Calculated properties

1. K$_{2}$GeH$_{6}$ (#225): DFT (r2SCAN) net magnetic moment 0.0 μB/atom